Simulation summary

crystal; case; functional; remark; Al 2p3/2 binding energy shift relative to the substrate peak [eV]
hydroxylated (1-102) surface of α-Al2O3 with OH coverages of 4.1 nm⁻² (terminal) and 4.1 nm⁻² (bridging); "surface Al atom (bonded to 5 O, and to Cl of the adsorbate; 1.6 Å below the adsorbate-free surface's top heavy atom) beside reacted HCl (split into Cl (on Al) and H (on O)), adsorbed at an areal density of 0.82/nm²"; PBEsol ΔSCF on r²SCAN+rVV10 geometries; "its lab check passed, but had no case like this; other products may be lower"; 0.42
(0001)-oriented AlN with three-quarters of a monolayer of fluorine atoms, referenced to the topmost aluminum layer; "surface Al atom (bonded to 3 N, and to Cl of the adsorbate; 1.9 Å below the adsorbate-free surface's top heavy atom) beside reacted SiH2Cl2 (split into ClH2Si (on Al and F) and Cl (on Al)), adsorbed at an areal density of 1.00/nm²"; PBEsol ΔSCF on r²SCAN+rVV10 geometries; "its lab check passed, but had no case like this; the slab has an unscreened polarization field; the slab's own field lowers the top's lines by roughly 0.55 eV against the substrate's; other products may be lower"; 0.46